When C2H6Hg in P21/c (at 0.5 GPa) is calculated with MS0 (remark: doubtful), the harmonic mean of the directional hole effective masses is 2.606 mₑ.
We ran DFT (PBEsol) on Lu2SSe2 in Immm (+2% uniaxial strain along [001]) and found that its harmonic mean of the directional hole effective masses is 0.328 mₑ, its elastic strain energy is 1.541 meV per atom and its uniaxial stress (tension positive) is 1.067 GPa.